## H2S adsorbed on bare Cu(100), coverage 0.99 per nm², intact
vdW-DF2 results
remark: the same calculation in r2SCAN+rVV10 missed its lab check
adsorption energy (negative if bound): -0.33 eV

## fluorine adatom on bare amorphous Al₂O₃, coverage 0.90 per nm²
HSE06-D3//r²SCAN+rVV10 results
remark: not checked against measurements; one small patch, and a learned potential made the glass; a bond of the surface opens
adsorption energy (negative if bound): -2.90 eV
adsorption energy relative to ½ F₂: -2.13 eV

## BF₃ precursor or reactant on an unpassivated β-Ga₂O₃(010) surface, coverage 0.73 per nm², intact
rev-vdW-DF2//r²SCAN+rVV10 results
remark: not checked against measurements; the surface is metastable, as it has a lower form
adsorption energy (negative if bound): -2.06 eV

## W(C₆H₆)₂_ads on tungsten (110)
rev-vdW-DF2 results
remark: this method missed its lab check
adsorption energy E_ads (negative = bound): -1.91 eV
formation energy w.r.t. W(s) + CH₄(g) + H₂(g): 13.33 eV

## hexafluorobutadiene adsorbed on amorphous HfO2 with 6.7 OH per nm², coverage 0.84 per nm², intact
HSE06-D3//r²SCAN+rVV10 results
remark: not checked against measurements; one small patch, and a learned potential made the glass
adsorption energy (negative if bound): -0.70 eV

## BuSH adsorbed on 4H-SiC(0001), with one OH on each top Si atom, coverage 1.02 per nm², intact
ωB97M-V//r²SCAN+rVV10 results
remark: not checked against measurements; an idealized termination
adsorption energy (negative if bound): -0.57 eV

## adsorbed HfCl₄ on clean anatase-TiO₂(101), coverage 0.86 per nm², intact
RPA@PBEsol//r²SCAN+rVV10 results
remark: not checked against measurements
adsorption energy (negative if bound): -2.30 eV

## Ru(CO)₄ on CsCl-structured RuSi(110), mixed Ru/Si termination
RPBE//rev-vdW-DF2 results
remark: the same calculation in rev-vdW-DF2 missed its lab check
adsorption energy E_ads (negative = bound): -1.85 eV
ΔE_form (ref. Ru(s), CH₄(g), H₂O(g), H₂(g)): 7.00 eV

## NH on unpassivated NiAl(110), coverage 1.08 per nm², intact
vdW-DF2 results
remark: the same calculation in r2SCAN+rVV10 missed its lab check
adsorption energy (negative if bound): -4.49 eV

## atomic Cl adsorbed on bare NiSi(010), in the setting Pnma, whose b is the shortest axis, coverage 0.89 per nm²
vdW-DF2 results
remark: not checked against measurements; the thin slab distorts; the surface is metastable, as it has a lower form
adsorption energy (negative if bound): -3.26 eV
adsorption energy relative to ½ Cl₂: -2.13 eV

## SiH3N(CH3)2 adsorbed on Co/Si-terminated CoSi(100)
optB88-vdW//rev-vdW-DF2 results
remark: the same calculation in rev-vdW-DF2 missed its lab check; some starts fell apart, so it may be short-lived
adsorption energy E_ads (negative = bound): -1.97 eV
formation energy ΔEf with respect to gaseous CH₄, NH₃, SiH₄ and H₂: -0.39 eV

## CH2CHCCH adsorbed on Al/Co-terminated CoAl(110)
RPBE//rev-vdW-DF2 results
remark: the same calculation in rev-vdW-DF2 missed its lab check
adsorption energy E_ads (negative = bound): -1.84 eV
formation energy referenced to gas-phase CH₄ and H₂: 5.28 eV

## C₂H₄ on Mo(110) precovered with 0.5 ML O in threefold hollow sites, (2×1) cell, coverage 0.89 per nm², intact
r²SCAN+rVV10 results
remark: not checked against measurements; a bond of the surface opens
adsorption energy (negative if bound): -1.38 eV

## C₂H₆_ads on rhodium (111)
rev-vdW-DF2 results
remark: this method missed its lab check
adsorption energy E_ads (negative = bound): -0.29 eV
formation energy referenced to gas-phase CH₄ and H₂: 0.42 eV

## SbBr3 adsorbed on α-cristobalite SiO2(101) with 4.9 single silanols per nm², coverage 0.61 per nm², intact
rev-vdW-DF2//r²SCAN+rVV10 results
remark: the same calculation in r2SCAN+rVV10 missed its lab check
adsorption energy (negative if bound): -0.62 eV

## MoO₂Cl₂(ads) on β-Mo₂N(001) (Mo/N-term.)
rev-vdW-DF2 results
remark: this method missed its lab check
adsorption energy E_ads (negative = bound): -5.44 eV
ΔE_form (ref. Mo(s), HCl(g), H₂O(g), H₂(g)): -5.95 eV

## BuSH adsorbed on Si(100)-(2×1), with one OH and one H on each dimer, and every OH on the same side of the row, coverage 0.85 per nm², intact
ωB97M-V//r²SCAN+rVV10 results
remark: not checked against measurements
adsorption energy (negative if bound): -0.65 eV

## NH3 adsorbed on Ru(0001), with a quarter layer of O in hcp hollows (2×2), coverage 0.99 per nm², intact
rev-vdW-DF2 results
remark: not checked against measurements
adsorption energy (negative if bound): -1.51 eV

## HCl adsorbed on bare InP(110), coverage 0.68 per nm², intact
HSE06-D3//r²SCAN+rVV10 results
remark: the same calculation in r2SCAN+rVV10 missed its lab check; at best metastable, as a reacted form is lower in r2SCAN+rVV10
adsorption energy (negative if bound): -0.38 eV

## NEt3 adsorbed on Si0.5Ge0.5(100)-(2×1), with one H on each dimer atom, coverage 0.82 per nm², intact
HSE06-D3//r²SCAN+rVV10 results
remark: not checked against measurements; one random arrangement of the alloy
adsorption energy (negative if bound): -0.51 eV

## Hf(NMe2)4 adsorbed on β-Si3N4(0001) with 6.0 NH2 and 6.0 NH per nm², coverage 0.67 per nm², intact
RPA@PBEsol//r²SCAN+rVV10 results
remark: not checked against measurements
adsorption energy (negative if bound): -0.60 eV

## adsorbed HfCl₄ on Ge(111):Cl with every surface Ge site bearing one Cl, coverage 0.80 per nm², intact
RPBE-D3//r²SCAN+rVV10 results
remark: not checked against measurements
adsorption energy (negative if bound): -0.31 eV

## HI adsorbed on Si-terminated tetragonal MoSi2(112) precovered with 7.3 Si per nm², 1.24 nm² cell
r²SCAN+rVV10//rev-vdW-DF2 results
remark: the same calculation in rev-vdW-DF2 missed its lab check on clean surfaces; an adsorbed state may be short-lived; the search may have missed a lower arrangement of the layer
adsorption energy E_ads (negative = bound): -0.47 eV

## CH₃ on the Si-terminated PtSi(011) surface (axes b < a < c)
rev-vdW-DF2 results
remark: this method missed its lab check
adsorption energy E_ads (negative = bound): -3.03 eV
formation energy referenced to gas-phase CH₄ and H₂: -0.57 eV